r²SCAN gives W3TaB4 in Pmm2, no. 25 a room-temperature resistivity of 13.5 μΩ·cm.